Calculated properties

Q: What does PBE+D4 give for a neutral vacant bismuth site in bismuth oxyselenide (I4/mmm) (25-atom cell) (remark: doubtful: the moment doesn't fit the electron count, so bands are partly filled on this k-mesh)?
A: The total magnetization of the cell is 1.444 Bohr magnetons and the highest spin magnetic moment among all atomic sites is 0.152 Bohr magnetons.

Q: What does DFT-PBE give for a neutral Na vacancy (next to 3 Cl and 3 I) in Na3Cl2I (P-3m1) (24-atom cell) (remark: doubtful: the moment doesn't fit the electron count, so bands are partly filled on this k-mesh)?
A: The total magnetization of the cell is 0.756 Bohr magnetons and the highest spin magnetic moment among all atomic sites is 0.145 Bohr magnetons.

Task: estimate the AM05 result for a substitutional gallium impurity at the beryllium site in BeNaSb (P6$_{3}$/mmc) (under -1.6% of biaxial strain in the (0001) plane, 1 in 8) (remark: doubtful).
Answer: total magnetization of the cell 0.194 Bohr magnetons and highest spin magnetic moment among all atomic sites 0.026 Bohr magnetons

Task: estimate the DFT-PBEsol result for a neutral P vacancy in AlGaNP (R3m) (28-atom cell) (remark: doubtful).
Answer: total magnetization of the cell 0.926 Bohr magnetons

Task: estimate the DFT-PBEsol result for a substitutional carbon impurity at the nitrogen site (site 2 of 6) in Ga$_{5}$InN$_{6}$ (P3m1) (16.7% C) (remark: doubtful).
Answer: total magnetization of the cell 0.056 Bohr magnetons and highest spin magnetic moment among all atomic sites 0.017 Bohr magnetons

Q: What does r2SCAN+rVV10 give for Mn substituting for Ru in RuGeS (Pmn21) (12.5% Mn)?
A: The total magnetization of the cell is 3 Bohr magnetons and the highest spin magnetic moment among all atomic sites is 3.124 Bohr magnetons.

Task: estimate the DFT-PBEsol result for a substitutional aluminum impurity at the silicon site in beta-silicon nitride (1 in 12) (remark: doubtful: the moment doesn't fit the electron count, so bands are partly filled on this k-mesh).
Answer: total magnetization of the cell 0.776 Bohr magnetons and highest spin magnetic moment among all atomic sites 0.129 Bohr magnetons

Q: What does r2SCAN+rVV10 give for a neutral vacant chlorine site in vacancy-ordered double perovskite cesium tin(IV) chloride (36-atom cell)?
A: The total magnetization of the cell is 1 Bohr magnetons and the highest spin magnetic moment among all atomic sites is 0.313 Bohr magnetons.

Q: What does r2SCAN+rVV10 give for the neutral scandium self-interstitial in Al$_{2}$N$_{3}$Sc (P6$_{3}$mc) (48-atom cell)?
A: The total magnetization of the cell is 1 Bohr magnetons and the highest spin magnetic moment among all atomic sites is 0.332 Bohr magnetons.

Task: estimate the DFT-r2SCAN result for a neutral Se interstitial in CuCrHfSe4 (P2/m) (28-atom cell).
Answer: total magnetization of the cell 12 Bohr magnetons and highest spin magnetic moment among all atomic sites 3.060 Bohr magnetons

Task: estimate the DFT-PBE result for a substitutional nitrogen impurity at the oxygen site (next to 6 Mg) in Mg$_{2}$O$_{3}$Zn (P-3m1) (1 in 27).
Answer: total magnetization of the cell 1 Bohr magnetons and highest spin magnetic moment among all atomic sites 0.548 Bohr magnetons

Task: estimate the PBE+D3(BJ) result for a substitutional mercury impurity at the gallium site (next to 1 Ga and 3 Se) in Ga$_{3}$InSe$_{2}$Te$_{2}$ (P3m1) (1 in 12) (remark: doubtful: the moment doesn't fit the electron count, so bands are partly filled on this k-mesh).
Answer: total magnetization of the cell 0.550 Bohr magnetons and highest spin magnetic moment among all atomic sites 0.023 Bohr magnetons

Q: What does DFT-PBE give for a neutral vacant zinc site in CdMgO$_{3}$Zn (P3m1) (24-atom cell)?
A: The total magnetization of the cell is 2 Bohr magnetons and the highest spin magnetic moment among all atomic sites is 0.332 Bohr magnetons.

Task: estimate the DFT-PBE result for the neutral oxygen self-interstitial in K$_{2}$NbO$_{6}$Ta (P4/mmm) (30-atom cell).
Answer: total magnetization of the cell 2 Bohr magnetons and highest spin magnetic moment among all atomic sites 1.390 Bohr magnetons

Q: What does RPBE give for a substitutional nitrogen impurity at the oxygen site (next to 1 Ge, 1 Si and 1 Ti) in GeO$_{8}$SiSnTi (Imm2) (1 in 24)?
A: The total magnetization of the cell is 1 Bohr magnetons and the highest spin magnetic moment among all atomic sites is 0.839 Bohr magnetons.

Task: estimate the DFT-PBEsol result for a neutral vacant carbon site (next to 4 C) in C$_{5}$Si$_{3}$ (P-43m) (32-atom cell) (remark: doubtful).
Answer: total magnetization of the cell 0.406 Bohr magnetons and highest spin magnetic moment among all atomic sites 0.025 Bohr magnetons

Q: What does DFT-PBEsol give for a substitutional nitrogen impurity at the oxygen site in CrO$_{4}$Re (P-43m) (6.25% N) (remark: doubtful: the moment doesn't fit the electron count, so bands are partly filled on this k-mesh)?
A: The total magnetization of the cell is 18.69 Bohr magnetons and the highest spin magnetic moment among all atomic sites is 2.896 Bohr magnetons.

Task: estimate the r2SCAN+rVV10 result for the neutral fluorine self-interstitial in rutile nickel(II) fluoride (24-atom cell).
Answer: total magnetization of the cell 1 Bohr magnetons and highest spin magnetic moment among all atomic sites 1.927 Bohr magnetons

Q: What does DFT-PBE give for a substitutional nitrogen impurity at the oxygen site (site 1 of 6) in Al$_{2}$Mg$_{3}$O$_{6}$ (R3m) (16.7% N)?
A: The total magnetization of the cell is 1 Bohr magnetons and the highest spin magnetic moment among all atomic sites is 0.719 Bohr magnetons.

Task: estimate the DFT-PBE result for a substitutional nitrogen impurity at the oxygen site (site 2 of 2) in Cu$_{2}$InO$_{4}$Sc (P-3m1) (25% N) (remark: doubtful).
Answer: total magnetization of the cell 0.987 Bohr magnetons and highest spin magnetic moment among all atomic sites 0.429 Bohr magnetons

Task: estimate the DFT-PBE result for a neutral S vacancy in CoC2N2S2 (C2/m) (28-atom cell).
Answer: total magnetization of the cell 4.001 Bohr magnetons and highest spin magnetic moment among all atomic sites 0.879 Bohr magnetons

Task: estimate the DFT-PBEsol result for a substitutional carbon impurity at the nitrogen site (next to 4 Al) in AlInN$_{2}$ (P3m1) (25% C) (remark: doubtful).
Answer: total magnetization of the cell 0.277 Bohr magnetons and highest spin magnetic moment among all atomic sites 0.080 Bohr magnetons

Q: What does r2SCAN+D3(BJ) give for a neutral vacant indium site in CdInO$_{4}$Y (R3m) (28-atom cell)?
A: The total magnetization of the cell is 3 Bohr magnetons and the highest spin magnetic moment among all atomic sites is 0.597 Bohr magnetons.

Task: estimate the DFT-PBEsol result for a substitutional sulfur impurity at the chlorine site in lithium chloride (R-3m) (under +1% of biaxial strain in the (111) plane, 3.7% S).
Answer: total magnetization of the cell 1 Bohr magnetons and highest spin magnetic moment among all atomic sites 0.534 Bohr magnetons

Task: estimate the r2SCAN+D3(BJ) result for As substituting for S (site 1 of 5) in a sheet of Hf2Zr3S10 (5% As) (remark: doubtful).
Answer: total magnetization of the cell 0.333 Bohr magnetons and highest spin magnetic moment among all atomic sites 0.090 Bohr magnetons

Task: estimate the DFT-PBEsol result for a neutral vacant nitrogen site in aluminum nitride (under -0.5% of biaxial strain in the (0001) plane, 36-atom cell).
Answer: total magnetization of the cell 0.999 Bohr magnetons and highest spin magnetic moment among all atomic sites 0.075 Bohr magnetons

Task: estimate the DFT-PBE result for a neutral vacant silicon site (site 3 of 5) in GeN$_{8}$Si$_{5}$ (Pm) (28-atom cell).
Answer: total magnetization of the cell 4 Bohr magnetons and highest spin magnetic moment among all atomic sites 0.622 Bohr magnetons

Task: estimate the DFT-PBEsol result for a substitutional germanium impurity at the bismuth site in bismuth niobate (Pnna) (1 in 8).
Answer: total magnetization of the cell 1 Bohr magnetons and highest spin magnetic moment among all atomic sites 0.117 Bohr magnetons

Task: estimate the DFT-r2SCAN result for a neutral vacant zinc site (6-fold site) in Ni$_{3}$O$_{8}$Zn$_{2}$ (P6$_{3}$mc) (26-atom cell).
Answer: total magnetization of the cell 1.999 Bohr magnetons and highest spin magnetic moment among all atomic sites 0.425 Bohr magnetons

Task: estimate the DFT-r2SCAN result for a substitutional titanium impurity at the tantalum site (site 2 of 2) in LuO$_{8}$Ta$_{2}$Y (P2) (1 in 4).
Answer: total magnetization of the cell 1 Bohr magnetons and highest spin magnetic moment among all atomic sites 0.128 Bohr magnetons

Q: What does DFT-PBEsol give for a substitutional selenium impurity at the chlorine site (next to 6 K) in Cl$_{3}$K$_{2}$Na (P-3m1) (under +1.5% of biaxial strain in the (0001) plane ({111} on the underlying cubic axes), 16.7% Se)?
A: The total magnetization of the cell is 1 Bohr magnetons and the highest spin magnetic moment among all atomic sites is 0.412 Bohr magnetons.

Q: What does DFT-PBE give for a neutral Al vacancy (site 1 of 2) in InGaAl2N4 (I-4) (32-atom cell)?
A: The total magnetization of the cell is 3 Bohr magnetons and the highest spin magnetic moment among all atomic sites is 0.450 Bohr magnetons.